We ran DFT (r2SCAN) on Sr-site Ba (Ba_Sr) (next to 6 Te) in cubic ordered SrTe0.75S0.25 [Pm-3m] (1 in 16) and found that its theoretical maximum gap around the Fermi energy is 2.261 eV and its theoretical gap between the highest occupied and lowest unoccupied levels is 2.261 eV.

In experiments on PbS (Fm-3m), the ionisation energy is 5 eV (photoemission threshold). We ran DFT-LDA on the (001) face of galena (lead sulfide) (11.7 Å film) and found that its valence band maximum below the vacuum level is 4.60 eV.

We ran DFT-LDA on the (010) surface of TiGeSi [Fdd2] (10.8 Å film) (remark: doubtful: it includes the strain energy of another functional's geometry) and found that its E_surf is 2.07 J m⁻².

We ran PET-MAD-S 1.6+D3(BJ) (machine-learned potential) on orthorhombic Cu2WS2Se2 [Cmm2] (remark: without LO-TO splitting) and found that its highest phonon wavenumber at q = 0 (without LO–TO splitting) is 439 cm^-1.

We ran MACE-MPA-0 (machine-learned potential) on a neutral Nb vacancy (V_Nb) in cubic ordered KTa0.5Nb0.5O3 [Fm-3m] (40-atom cell, from the pure elements) and found that its energy of formation is 16.21 eV.

When a sheet of monoclinic ordered Hf0.5Ti0.5SSe [Pm] (2 layers) is calculated with DFT-LDA, the electron work function is 5.63 eV.

We ran PBE+D3(BJ) on a sheet of monoclinic Pb3SnO4 [Pm] (1 layer) (remark: doubtful) and found that its E_vac − E_CBM is 2.64 eV.

When the (10-10) face of wurtzite cadmium sulfide (10.9 Å film) is calculated with vdW-DF2 (remark: doubtful: it includes the strain energy of another functional's geometry), the E_surf is 0.45 J m⁻².

When P2SeS2 [Cm] is calculated with PBE+D3(BJ), the average distance from Se to its 3 nearest neighbors is 2.479 angstrom and the average distance from S to its 3 nearest neighbors is 2.358 angstrom.

When a neutral N vacancy (V_N) (site 1 of 4) in monoclinic GeSi2N4 [Cc] (28-atom cell) is calculated with DFT (PBE), the total spin moment m_s of the cell is 1 μB and the largest local spin magnetic moment μ_spin is 0.207 μB.

We ran SevenNet-0 (machine-learned potential) on cubic Zr4CN3 [Pm-3m] and found that its ΔH_f is -1.53 eV atom⁻¹.

We ran MACE-MPA-0+D3(BJ) (machine-learned potential) on monoclinic BiSb3Te6 [Pm] and found that its min. optical phonon freq. at Γ (imag. as negative) is 46.20 cm^-1.

When the (11-20) face of trigonal CoNiCu2Al6 [P3m1] (4.0 Å film) is calculated with DFT (PBEsol), the density of states within about 0.2 eV of the Fermi energy is 0.702 states/eV per atom.

We ran DFT (PBE) on Cu3InGa2S3Se3 [P31m] and found that its density of states within about 0.4 eV of the Fermi energy is 0.263 states/eV per atom.

When orthorhombic VWCo2Si2 [Pmc2_1] is calculated with DFT (PBEsol), the density of states within about 0.4 eV of the Fermi energy is 0.682 states/eV per atom, the Voigt–Reuss–Hill shear modulus is 131.2 GPa, the isotropic Young's modulus in the Voigt–Reuss–Hill (VRH) scheme is 336.4 GPa, the Hill-averaged Poisson ratio is 0.282, the longitudinal acoustic velocity (polycrystalline average) is 6.760 km s⁻¹ and the speed of sound (shear waves, polycrystal) is 3.726 km s⁻¹.

When Nb substituting for Ta (site 1 of 2) in TaSiC2 [P3m1] (under +1.5% of biaxial strain in the (0001) plane (on the ordered crystal's own axes), 1 in 8) is calculated with DFT (PBEsol), the density of states within about 0.4 eV of the Fermi energy is 0.248 states/eV per atom.

We ran DFT (PBE) on the (001) face of tetragonal sodium tetrathiostannate [P-42_1c] (13.9 Å film) (remark: doubtful: it includes the strain energy of another functional's geometry) and found that its E_surf is 0.40 J m⁻².

When the (100) face of tetragonal ordered Ga0.8Al0.2As [I-4] (18.0 Å film) is calculated with PBE+D4 (remark: doubtful: it includes the strain energy of another functional's geometry), the E_surf is 1.15 J m⁻².

When the (10-10) face of trigonal Nb2CN [P-3m1] (5.2 Å film) is calculated with DFT (PBE), the electron work function is 3.46 eV.

When a neutral In vacancy (V_In) (site 3 of 3) in tetragonal In5AlP6 [P-4m2] (24-atom cell) is calculated with DFT (PBE) (remark: doubtful: the moment doesn't fit the electron count, so bands are partly filled on this k-mesh), the total spin moment m_s of the cell is 1.344 μB and the largest local spin magnetic moment μ_spin is 0.167 μB.

We ran PBE+D3(BJ) on the (110) face of tetragonal silver gallium sulfide (10.0 Å film) and found that its valence band maximum below the vacuum level is 5.82 eV.

In experiments on AlN (wurtzite, P63mc), the electron affinity is 1.9 eV (298 K). When the (001) face of cubic aluminum nitride [Fm-3m] (4.0 Å film) is calculated with DFT (PBE), the E_vac − E_CBM is 1.94 eV.

We ran DFT (r2SCAN) on tetragonal W14TaMo [I-42m] and found that its atomic volume is 16.3 Å³ per atom.

When tetragonal IrPt [P4/mmm] is calculated with DFT (PBEsol), the atomic volume is 14.5 Å³ per atom.